crystal  space group  case  functional  remark  result
amorphous 1:4:1 indium-gallium-zinc oxide  -  Ga atom (bonded to 5 O; 3.22 Å from the defect) at interstitial H (charge -1; as a hydroxyl; nearest metals Ga at 2.5 Å, Ga at 2.5 Å, Ga at 2.7 Å, Ga at 2.9 Å and Zn at 2.9 Å)  HSE06 on r2SCAN geometries  such values missed their lab check; a learned potential made the glass; metals trap two of the electrons, and in HSE06 such forms are almost never as stable as charge +1; includes a lasting rearrangement of the glass  ⁷¹Ga QCC (C_Q) 11.1 MHz
titanium diboride  P6/mmm  F_{i}, most stable site, F next to 1 B and 3 Ti, F taken from F2 gas  RPBE on rescaled r2SCAN geometries  not checked against measurements  solution energy without ZPE correction 4.14 eV; solution energy E_sol with r²SCAN ZPE 4.21 eV
CH3C(C)C(C)CH3(ads) → CH3C(C)C(C)CH2(ads) + H(ads) on RuAl(110) with mixed Al/Ru termination  -  -  harmonic transition-state theory on rev-vdW-DF2  this method missed its lab check on barriers  lg(k_fwd/s⁻¹) at 200 °C 3.3; lg(k_fwd/s⁻¹) at 300 °C 4.8; lg(k_fwd/s⁻¹) at 400 °C 5.9; log10 of the backward rate constant in site⁻¹ s⁻¹ at 300 °C and unit coverages 6.1
ZB gallium monoarsenide  -  As_{Ga}–B_{Ga} pair, charge +2, Cs symmetry, local vibrational mode: the 3rd highest of 3  DFT (r2SCAN)  -  mode frequency (harmonic) 446 cm-1; ω_harm (64-site cell, 1 k-point) 439 cm-1; harmonic wavenumber ν̃ after ¹¹B → ¹⁰B isotope substitution of the defect boron atom 466 cm-1
F-43m BAs with [Si_B] = 2.3×10²¹ cm⁻³ (6.25% of B sites)  -  periodic array of neutral dopants, at the undoped r2SCAN lattice  DFT (r2SCAN)  the same calculation in HSE06 missed its lab check  Δm*_opt/m*_opt due to SOC (rigid-band undoped host, same electron count) 0.0 %
hexagonal La2O3  P-3m1  Al on La's site next to interstitial H, charge +1, C1 but nearly Cs symmetry, local vibrational mode: the 5th highest of 7, mainly a stretch of O-Al  DFT (r2SCAN)  -  mode kinetic energy fraction on O at 1.80 Å from the defect Al atom (higher value of 2 such neighbors) 0.50; mode kinetic energy fraction on O at 1.79 Å from the defect Al atom (higher value of 2 such neighbors) 0.18; mode kinetic energy fraction on O at 1.80 Å from the defect Al atom (lower value of 2 such neighbors) 0.14; fraction of the mode's kinetic energy localized on the defect's Al atom 0.10; mode kinetic energy fraction on O at 1.79 Å from the defect Al atom (lower value of 2 such neighbors) 0.06
(Sc,Mo)-codoped HfO2 in the non-polar Pbcn phase, with Sc on 6.25% and Mo on 3.12% of cation sites  -  stress-free, one quasi-random Hf29Sc2MoO64 cell  HSE06 on r2SCAN+rVV10 geometries  not checked against measurements  energy referenced to the polar Pca21 structure -15.3 meV per formula unit
monoclinic hafnium dioxide  -  Ti_{Hf}–H_{i} pair, charge 0, C1 symmetry, local vibrational mode: the 2nd highest of 3, a bend or wag of H across its bond to O  DFT (r2SCAN)  -  fraction of the mode's kinetic energy localized on the defect's H atom 0.90; mode kinetic energy fraction on O at 0.98 Å from the defect's H 0.04
pre-reaction complex of the gas-phase protolysis MoO(OH)2Cl2 + H2O → MoO(OH)3Cl + HCl  -  singlet  PBE0-D3(BJ)//ωB97X-D3(BJ)  not checked against measurements  H(298 K) − ΣH(free reactants, 298 K) -37.8 kJ mol⁻¹
amorphous InGaZnO4 with a low mass density of 5.53 g cm⁻³  -  O atom (of a hydroxyl; neighbours Ga at 1.90 Å (which has 5 O), Zn at 2.10 Å (4 O), Zn at 2.13 Å (4 O); H at 0.993 Å; 0.99 Å from the defect) at interstitial H (charge +1; as a hydroxyl; nearest metals Ga at 2.3 Å, Zn at 2.4 Å, Zn at 2.5 Å, Zn at 2.5 Å and Ga at 2.9 Å)  LAK with a full core hole on r2SCAN geometries  such values missed their lab check; a learned potential made the glass  O K-edge XAS onset shift vs. the same atom in the defect-free structure 2.13 eV; O K-edge XAS centroid shift vs. the same atom in the defect-free structure 0.92 eV
zinc-blende gallium monophosphide  -  Pd_{i}  r2SCAN with HSE06 band edges  a lower state may be missing; a further charge may be stable  single stable charge state of the dopant 0.00 e
zinc-blende AlAs  F-43m  Zn migration by the interstitial mechanism, path: the lowest for long-range travel, charge 0  hybrid DFT (HSE06)  a rival form or path lies close; not checked against measurements  pressure derivative of the migration barrier, dE_m/dP 3.1 Å³; rate of change of the diffusion barrier with equibiaxial tensile strain in the (001) plane -16 meV/%; lowest (signed) strain coefficient of the migration energy among orientations, under uniaxial tension along [110] -49 meV/%; maximum strain derivative of the migration barrier over orientations, uniaxial stress along [110] (tensile strain positive) 34 meV/%
grain-boundary diffusion of H along the (10-13)[1-210] symmetric tilt boundary of hcp Ru  -  -  RPBE  the same calculation in r2SCAN missed its lab check  Q = E_f + E_m along [1-210] (E_f = 0 if no defect must form) 0.37 eV; Q = E_f + E_m along [30-3-2] (E_f = 0 if no defect must form) 0.85 eV; minimum activation energy over directions, referenced to bulk diffusion -0.13 eV; difference between grain-boundary and bulk activation energies plus segregation energy (lowest-barrier direction) -0.35 eV
ZrN  Fm-3m  Ca on Zr's site, rich limits set by the pure elements or spontaneous vacancies, ignoring other compounds  PBEsol on r2SCAN geometries  not checked against measurements  heat of solution of bulk calcium at the Zr-rich limit 0.60 eV; heat of solution of bulk calcium at the N-rich limit -2.37 eV
CH3F(ads) → CH3(ads) + F(ads) on the Pt(111) surface  -  -  RPBE//rev-vdW-DF2  -  TS energy vs. gas-phase reactant 2.18 eV
Ge:Be (Fd-3m, 3.12 at.% substitutional, N_Be = 1.4×10²¹ cm⁻³)  -  periodic array of neutral dopants, at the undoped r2SCAN lattice, no spin-orbit coupling, conduction band edge taken at L  LAK on r2SCAN geometries  the same calculation in HSE06 missed its lab check  calculated ΔE_g (undoped host, same hole density, jellium background) 0.014 eV; optical bandgap increase of the undoped host with as many holes in a homogeneous neutralizing background 1.207 eV; optical mass of the pristine host at the same hole density with compensating jellium 0.375 m_0; unscreened intraband plasma energy ħω_p of the undoped host cell charged with an equal number of holes in jellium 3.17 eV
the gas-phase dissociative ionization e⁻ + Sc(NH2)(OEt)2 → Sc(OEt)2⁺ + NH2 + 2 e⁻  -  -  PBE0-D3(BJ)//ωB97X-D3(BJ)  not checked against measurements  thermodynamic threshold energy at 0 K 9.70 eV
bare 4H-SiC(11-20)  -  C atom (in C2H5; bonded to 3 H and C) of reacted ZnEt2 (split into C2H5Zn (on C and Si) and C2H5 (on Si)), coverage 0.93 per nm²  r2SCAN ΔSCF on r2SCAN+rVV10 geometries  not checked against measurements; other products may be lower  core-level C 1s binding-energy shift relative to C bonded to 3 H and C in gaseous ZnEt2 -0.12 eV; initial-state part of the C 1s shift (relative to C bonded to 3 H and C in gaseous ZnEt2) 1.44 eV; ΔE_FS(C 1s) relative to C bonded to 3 H and C in gaseous ZnEt2 -1.56 eV
low-cristobalite SiO2(101) (single-silanol coverage: 4.9 nm⁻²)  -  band of the antisymmetric N-C stretch of CH3 bonded to N (mixed with the rock of CH3 bonded to N; 2 modes per cell) at the reacting site after the step O-SiMe3* + SiH(NMe2)3 → O-SiH(NMe2)2* + SiMe3(NMe2) (earlier: SiMe3(NMe2) binds at O-H and loses NMe2 as HNMe2), 1.6 nm² cell  rev-vdW-DF2  not checked against measurements; the product may have lower forms  infrared band strength per cell for out-of-plane polarisation 21 km/mol
TiF adsorbed on Al-terminated Al3Ti(110) precovered with 10.7 C per nm²  -  1.4 nm² cell  RPBE//rev-vdW-DF2  the same calculation in rev-vdW-DF2 missed its lab check on clean surfaces; the surface itself rearranges; the layer has a lower arrangement that the search missed; may include a further rebuilding of the surface  energy of formation from Ti(s), HF(g) and H2(g) -3.83 eV
a-In2O3  -  In atom (bonded to 5 O; 3.64 Å from the defect) at an O vacancy holding one H (charge +1; as H on metal; the missing O was bonded to 4 In; nearest metals In at 2.0 Å, In at 2.1 Å, In at 2.2 Å, In at 2.9 Å and In at 3.5 Å)  DFT (r2SCAN)  such values missed their lab check, which had only other elements; a learned potential made the glass  ¹¹⁵In quadrupolar coupling constant C_Q -103 MHz; quadrupolar asymmetry parameter η_Q 0.87
α-aluminium oxide  R-3c  Ge_{Al}–Si_{Al} pair, charge -1, spin 1/2, about C3 symmetry, nucleus: Ge with 3 O at 2.04 Å, part of the defect and with the most spin  hybrid DFT (HSE06)  this charge is never the stable one; the isotropic part lacks core polarization  principal HFCC A(⁷³Ge), smallest in magnitude -48.4 MHz; principal HFCC A(⁷³Ge), intermediate in magnitude 84.9 MHz; ⁷³Ge principal hyperfine coupling constant (largest in magnitude) 84.9 MHz
interstitial O near the interface of amorphous Al2O3 on amorphous SiO2  -  0.1 Å into the amorphous SiO2 from interface 2, bonded to 1 Al + 1 O at charge +1, bonded to 3 Al at charge -2  HISS  one site in one model; not converged with the cell's size; the same calculation in HSE06 missed its lab check  +1/0 trap level above the valence band edge of amorphous Al2O3 2.03 eV
tantalum(III) nitride  Fm-3m  freestanding 1.09 nm thick membrane with (110) surface orientation, made, 7 atomic layers, 300 K, current along [1-10]  PBEsol on rescaled r2SCAN geometries  not checked against measurements  ballistic conductance normalised to width 10.2 G₀/nm; Sharvin conductance per unit cross section G_Sh/A 0.727 ×10¹⁵ S/m²; specific ballistic conductance (G/A) divided by its bulk value 0.436; conductivity normalised by its bulk value at the same constant τ 0.179; G↑/(G↑ + G↓) in the ballistic limit (↑ = majority spin) 57 %
Si(100)-(2×1), with one H on each dimer atom  -  etch step (*Si)2(*SiH)Si• + F2(g) → (*Si)2(*SiH)SiF + F(g) (the dangling bond taking F from F2), 1.18 nm² cell  HSE06-D3(BJ)//r2SCAN+rVV10  this method missed its lab check on barriers; no saddle was found; other bonds change too; semilocal DFT tends to lower or remove radicals' barriers  max(E_later − E_earlier) over all pairs of states on the reaction pathway, desorption included 3.82 eV
B1 magnesium monoxide  -  Ga_{Mg}–Li_{Mg} pair, charge +1, spin 1/2, about Cs symmetry, nucleus: Ga with 6 O at 1.99 to 2.06 Å, part of the defect, 3.61 Å from the atom with the most spin  hybrid DFT (HSE06)  HSE06, which gave the structure, may spread the hole too far  ⁶⁹Ga quadrupole coupling constant -2.94 MHz; electric field gradient asymmetry parameter 0.72; N↑ − N↓ in the atom's Voronoi cell -0.001 electrons
NbSi2  P6222  C40 structure, in tension along [0001], other stresses relaxed  DFT (r2SCAN)  past the first instability in r2SCAN  minimum eigenvalue of the acoustic tensor at 17.5% tensile strain 35.1 GPa
Ti3SiC2  P63/mmc  Ir migration by the vacancy mechanism, on Si's site, paired with a vacancy of Si  RPBE on r2SCAN geometries  not checked against measurements; the host rearranges differently round the pair and the lone vacancy  solute–vacancy binding enthalpy at 0 K (positive when the pair is bound) 0.04 eV
aqueous reaction [As(C3H2O4)(OH)4]⁻ + C3H4O4 → [As(C3H3O4)2(OH)4]⁻  -  ligand, in any protonation state: malonate  r2SCAN-D4/SMD//B3LYP-D4 with 12 explicit outer waters  not checked against measurements, and ωB97M-V/SMD's mean absolute error on binding constants is 2.5 log units  base-10 logarithm of the equilibrium constant at 25 °C -1.5
TiSi  Pnma  Li on Ti's site  DFT (r2SCAN)  -  Li Bader charge 0.86 e; local magnetic moment on Li 0 μB; V_rel 1.7 Å³; minimum Li-Si distance 2.53 Å; minimum Li-Ti distance 3.17 Å
amorphous indium-gallium oxide (3:1 In:Ga)  -  In atom (bonded to 5 O; 2.57 Å from the defect) at an O vacancy (charge +2; the missing O was bonded to 3 In; nearest metals In at 2.5 Å, In at 2.6 Å, In at 2.9 Å, Ga at 3.1 Å and In at 3.2 Å)  LAK on r2SCAN geometries  such values missed their lab check, which had only other elements; a learned potential made the glass; includes a lasting rearrangement of the glass  ¹¹⁵In quadrupolar coupling constant C_Q 116 MHz
Zr atom dissolved interstitially in amorphous TiSi  -  relaxed from the largest voids, mean over sites  DFT (r2SCAN)  a learned potential made the glass  Zr Bader charge in the transition state for the lowest-barrier migration hop 1.06 e; Zr Bader volume in the transition state for the lowest-barrier migration hop 15.5 Å³; μ(Zr) at the saddle point, lowest-barrier hop 0 μB; d_NN(Zr) at the saddle point of the lowest-barrier hop 2.54 Å